DFT results

1. monoclinic zirconia (P21/c), rhenium replacing zirconium (Re_Zr), overall spin moment 1 μB when the defect charge is +2, 2 μB when it is +1: DD-r²SCAN trap level Et − Ev (2+/+) 2.22 eV, trap depth Ec − Et (2+/+) 3.79 eV
2. m-hafnium oxide, chromium replacing hafnium (Cr_Hf), ground-state structure at each charge state q: DFT-r2SCAN (remark: not checked against measurements) acceptor ionization energy (0/−) 1.14 eV, pressure coefficient of ε(0/-1) − EV 14 meV/GPa, pressure derivative of the (0/-1) level depth below the conduction-band minimum -9 meV/GPa
3. alpha-silicon nitride, phosphorus replacing nitrogen (P_N), Wyckoff 6c, CN = 3 (Si), d_avg = 1.73 Å: DD-RSH-CAM (remark: not converged with the cell's size; a charge may not be stable; the carriers may be the host's own) trap level Et − Ev (4+/3+) 0.22 eV, trap depth Ec − Et (4+/3+) 7.03 eV, trap level Et − Ev (3+/2+) 0.24 eV, trap depth Ec − Et (3+/2+) 7.01 eV
4. B4C (boron carbide) (Cm), chlorine replacing carbon (Cl_C), substitutional site 2a, coordination number 4 with B ligands, mean bond length at the site 1.56 Å: r²SCAN with HSE06 band edges (remark: an unsure finite-size correction; the host's gap may be too narrow) trap level Et − Ev (3+/2+) 0.66 eV, trap depth Ec − Et (3+/2+) 3.14 eV
5. AlIn3As4 (P-43m), zirconium replacing indium (Zr_In), chemically ordered alloy: HSE06 + a hydrogenic model with r²SCAN's band mass (remark: spin-orbit coupling matters here, and is left out; less sure for a partly filled d or f shell; this method missed its lab check) trap level Et − Ev (+/0) 1.04 eV, donor ionization energy (+/0) 0.00 eV
6. 2H-aluminum nitride, nickel replacing aluminum (Ni_Al), ground-state structure at each charge state q: DD-r²SCAN (remark: not checked against measurements) acceptor ionization energy (0/−) 2.57 eV, pressure coefficient of ε(0/-1) − EV 17 meV/GPa, pressure derivative of the (0/-1) level depth below the conduction-band minimum 27 meV/GPa
7. isolated O adatom on a freestanding 2H-phase WSe2 monolayer biaxially stretched by 4%: DFT-HSE06 (remark: the same atoms are lower as another defect; such values missed their lab check) trap level Et − Ev (+/0) -0.28 eV, donor ionization energy (+/0) 1.76 eV, (+1/0) charge transition level relative to the vacuum level -5.87 eV
8. Sb on Ga's site in free-standing monolayer GaS: DFT-HSE06 (remark: such values missed their lab check) acceptor ionization energy (0/−) 2.62 eV, trap depth Ec − Et (0/−) 0.61 eV, (0/-1) charge transition level relative to the vacuum level -4.15 eV, trap level Et − Ev (−/2−) 3.37 eV, trap depth Ec − Et (−/2−) -0.13 eV, (-1/-2) charge transition level relative to the vacuum level -3.40 eV